Ga₂B₅N₆P (R3m) by PET-MAD-S 1.6 (machine-learned potential) => E_form -0.58 eV atom⁻¹
LaGaAl (P-6m2) by WC => E_form -0.59 eV atom⁻¹